Calculated properties

We ran HISS on Pt4Rh3Ru2 [#12] and found that its theoretical VBM–CBM gap is 0.0 eV.